Simulation summary

formula & system & functional & largest chlorine–silicon–hydrogen bond angle [deg] \\
\hline
gaseous SiHCl3⁺ & doublet, cation of: trichlorosilane (TCS) & ωB97X-D3(BJ) & 118 \\